DFT results

rev-vdW-DF2//r2SCAN+rVV10 predicts that the ligand transfer F* + Sn(acac)2 → acac* + SnF(acac), which hands acac to the added Zn atom (originally bonded to 5 F) on ZnF2(110) with a single ZnF2 unit added (surface area of 1.65 nm² per cell) (remark: r2SCAN+rVV10 missed its lab check on barriers; a higher saddle may lie on the way; a lower path may exist; the saddle covers only a later part of the step; the saddle covers only part of the step) has a barrier for the reverse step, starting from an intermediate of 0.45 eV.
RPBE//r2SCAN+rVV10 predicts that the etch step (*N)3Si(NH2) + HCl(g) → (*N)2SiCl(NH2) + *NH (HCl breaking the Si-N back bond) on β-Si3N4(10-10) with surface group densities of 4.5 nm⁻² for NH2 and 4.5 nm⁻² for NH (simulation cell of 1.32 nm²) (remark: r2SCAN+rVV10 missed its lab check on barriers; a higher saddle may lie on the way; the saddle covers only a later part of the step; the saddle covers only part of the step) has an Ea,rev of 0.30 eV.
RPBE//r2SCAN+rVV10 gives the etch step (*Si)SiF3 + Cl(g) → *Si• + SiClF3(g) (Cl• breaking the last Si-Si back bond; once the site has reacted with 2 F2) on Si(100)-(2×1), with one F on each dimer atom (1.18 nm² cell) (remark: r2SCAN+rVV10 missed its lab check on barriers; a barrierless path may exist; its electronic state is in doubt; semilocal DFT tends to lower or remove radicals' barriers) a reverse activation energy from the adsorbed products of 3.04 eV and a maximum energy climb along the path through desorption, from any state to a later one of 0.17 eV.
ωB97M-V//r2SCAN+rVV10 gives the ligand transfer O* + COCl2 → O-COCl* + Cl*, which hands Cl to a top Al atom (originally bonded to 3 O) on pristine amorphous Al2O3 surface (surface area of 1.11 nm² per cell) (remark: not checked against measurements; a higher saddle may lie on the way; one patch of a glass that a learned potential made; the ligand ends on another atom; the saddle covers only a later part of the step; the saddle covers only part of the step) a reverse reaction barrier of 1.32 eV.
r2SCAN+rVV10 gives a Si dangling bond (backed by two Si and one O) near the interface of HfO2 on Si(001) (0.4 Å into the Si from interface 1, the upper (001) face of Si against HfO2, total charge 0, reaction: Si• + HCl → Si-Cl + H) (remark: one path at one site in one model; the released atom ends up bonded, not free; a doubtful saddle; no saddle lies above both ends; more than one step, with one saddle converged; the path dips below its end; the products have a lower arrangement; not checked against measurements) an Ea,rev of 0.88 eV.
HSE06-D3(BJ)//r2SCAN+rVV10 predicts that the reaction SiH3* → SiH2* + H* (decomposition of an adsorbed fragment; the group's H moves to a surface N atom that is two bonds from its site, and its Si atom bonds to a surface In atom that is three or more bonds from its site) at two bonded surface atoms (In-H and N-SiH3) on otherwise unpassivated InN(10-10) surface (A = 1.61 nm² per surface cell) (remark: r2SCAN+rVV10 missed its lab check on barriers; other bonds change too; the product isn't quite the equation's) has an Ea,rev of 0.98 eV.
RPBE predicts that an As dangling bond (backed by three Ga) near the interface of HfO2 on GaAs(110) (1.2 Å into the GaAs from interface 2, the lower (110) face of GaAs against HfO2, total charge 0, reaction: As• + H2O → As-OH + H) (remark: one path at one site in one model; the released atom ends up bonded, not free; an end point may not be fully relaxed; the end is hardly a minimum; the climb out of an intermediate well exceeds this barrier; more than one step, with one saddle converged; not checked against measurements) has an Ea,rev of 0.04 eV.
rev-vdW-DF2//r2SCAN+rVV10 gives the reaction O-H* + ZnCl2 → O-ZnCl* + HCl (first ligand exchange) on OH-terminated β-Ga2O3(010) with 5.8 terminal OH/nm² plus 5.8 bridging OH/nm² (A = 1.37 nm² per surface cell) (remark: r2SCAN+rVV10 missed its lab check on barriers; a higher saddle may lie on the way; a lower path may exist; the saddle covers only a later part of the step; the saddle covers only part of the step) a reverse activation energy from the adsorbed products of 0.68 eV.
r2SCAN predicts that a dangling bond of Ge3≡Ge• type near the Ge(001)/GeO2 interface (1.5 Å into the Ge from interface 2, total charge -1, reaction: Ge-H → H in one of that atom's back bonds) (remark: one path at one site in one model; not checked against measurements) has an Ea,rev of 0.37 eV.
HISS predicts that Si dangling bond with two Si and one O back bonds near the Si(001)/Al2O3 interface (0.6 Å into the Si from interface 1, the upper (001) face of Si against Al2O3, total charge 0, reaction: Si-H + NH3 → Si-NH2 + H2) (remark: one path at one site in one model; the bonds that change differ from those named; the products have a lower arrangement; not checked against measurements) has an Ea,rev of 0.59 eV and a reaction energy ΔEr (EFS − EIS) of 0.59 eV.
r2SCAN gives a Si dangling bond (backed by two Si and one O) near the interface of HfO2/SiO2 on Si(001) (model 2) (0.5 Å into the Si from interface 1, the upper (001) face of Si against SiO2, total charge 0, reaction: Si• + HF → Si-F + H) (remark: one path at one site in one model; the released atom ends up bonded, not free; not checked against measurements) an Ea,rev of 3.03 eV.
RPBE//r2SCAN+rVV10 predicts that the reaction SiH(NMe2)3 → SiH(NMe2)2* + NMe2* (dissociative adsorption) on SiO2(0001) (α-quartz, bare, siloxane termination) (in-plane supercell area of 1.44 nm²) (remark: r2SCAN+rVV10 missed its lab check on barriers; another bond may react more easily; may be largely strain) has an Ea,rev of 0.22 eV.